{"compound": "manganese rhodium germanide MnRhGe", "space_group": "Pnma, orthorhombic", "method": "r²SCAN", "magnetic moment [μB per atom]": 1.31}